{"formula": "LuInTa2O8", "sg": "P2", "case": "+3% biaxial strain in the (001) plane, other dimensions held", "xc": "PET-OMat-S+D3(BJ) (machine-learned potential)", "E(ε) − E(0) [meV/atom]": 24.50, "average in-plane stress (σxx + σyy)/2 (tensile > 0) [GPa]": 9.874}
{"formula": "C3Si", "sg": "P-4m2", "case": "+1% biaxial strain in the (001) plane", "xc": "GFN1-xTB (tight binding)", "E(ε) − E(0) [meV/atom]": 2.705, "average in-plane stress (σxx + σyy)/2 (tensile > 0) [GPa]": 5.195}
{"formula": "InGaSe2", "sg": "R3m", "case": "-0.8% biaxial strain in the (0001) plane", "xc": "PBEsol+D3(BJ)", "E(ε) − E(0) [meV/atom]": 1.162, "average in-plane stress (σxx + σyy)/2 (tensile > 0) [GPa]": -0.823}
{"formula": "Hf2Ge", "sg": "I4/mcm", "case": "+3% biaxial strain in the (100) plane", "xc": "PET-MAD-S 1.6 (machine-learned potential)", "E(ε) − E(0) [meV/atom]": 23.98, "average in-plane stress (σxx + σyy)/2 (tensile > 0) [GPa]": 6.378}
{"formula": "Ba3CdTa2O9", "sg": "P-3m1", "case": "+1.5% biaxial strain in the (0001) plane, other dimensions held", "xc": "GGA-PBE", "E(ε) − E(0) [meV/atom]": 5.771, "average in-plane stress (σxx + σyy)/2 (tensile > 0) [GPa]": 4.243}
{"formula": "PtPdNi2", "sg": "C2/m", "case": "+1% uniaxial strain along [100]", "xc": "SevenNet-l3i5 (machine-learned potential)", "E(ε) − E(0) [meV/atom]": 0.902, "longitudinal stress in uniaxial tension (+) or compression (−) [GPa]": 2.123}
{"formula": "W3MoO12", "sg": "P4mm", "case": "-1% biaxial strain in the (001) plane", "xc": "PET-OMat-S (machine-learned potential)", "E(ε) − E(0) [meV/atom]": 4.023, "average in-plane stress (σxx + σyy)/2 (tensile > 0) [GPa]": -4.509}
{"formula": "RuAl2", "sg": "I4/mmm", "case": "-1% uniaxial strain along [100]", "xc": "GGA-PBEsol", "E(ε) − E(0) [meV/atom]": 1.108, "longitudinal stress in uniaxial tension (+) or compression (−) [GPa]": -2.550}